{"formula": "AgZnInSe₃", "sg": "C222₁", "case": "start: r²SCAN, carriers: holes", "xc": "G0W0@r2SCAN", "G0W0 hole effective mass along the lightest direction [m_e]": 0.42, "G0W0 hole effective mass along the heaviest direction [m_e]": 0.79, "assured DOS mass md* for holes from G₀W₀ [m_e]": 0.53, "G0W0 Fermi surface complexity factor for holes": 0.9, "assured hole Fermi-surface complexity factor Nv*K* at the G₀W₀ level": 0.9}
{"formula": "InGaSeS₂", "sg": "Cmc2₁", "case": "start: r²SCAN, carriers: holes", "xc": "G0W0@r2SCAN", "G0W0 hole effective mass along the lightest direction [m_e]": 0.62, "G0W0 hole effective mass along the heaviest direction [m_e]": 1.45, "assured DOS mass md* for holes from G₀W₀ [m_e]": 2.34, "G0W0 Fermi surface complexity factor for holes": 4.8, "assured hole Fermi-surface complexity factor Nv*K* at the G₀W₀ level": 3.9}